Calculated properties

Crystal; Symmetry; System; Functional; Remark; Surface energy [J/m²]
NiHg2CdPb2; R-3m; (11-20) surface, 7.0 Å film; MACE-MPA-0 (machine-learned potential); -; 0.35
ordered Hf0.5Zr0.5In(010) slab; P21/m; 10.2 Å thin film; LDA; doubtful: it includes the strain energy of another functional's geometry; 1.62
Ga2AlSb3; C2221; (110) surface, 11.6 Å film; r2SCAN+D3(BJ)-ATM; doubtful: it includes the strain energy of another functional's geometry; 1.07
MoC(110) slab; F-43m; 8.2 Å thin film; PBE; doubtful: it includes the strain energy of another functional's geometry; 1.81